* orthorhombic K₂Hf₂O₅ (potassium hafnium oxide) in Pnna, orthorhombic: r²SCAN mass density 6.33 g/cm^3, E_compound − E_competing phases 5 meV/atom, cohesive energy per atom 6.30 eV per atom
* cubic BaSnO3 in Pm-3m: HSEsol computed E_g^dir 3.29 eV, computed E_g^SOC 2.85 eV, mass density 7.39 g/cm^3, E_compound − E_competing phases -37 meV/atom; vs observed: smallest direct gap 3.5 eV (cubic perovskite, approximate), band gap 3.1 eV (perovskite), density 7.24 g/cm³